Calculations on ScGa5N6 (Cm) with r2SCAN+D3(BJ)-ATM (remark: doubtful: it includes the strain energy of another functional's geometry) yield a mixing energy relative to GaN and ScN in the F-43m structure of 38.38 meV/atom.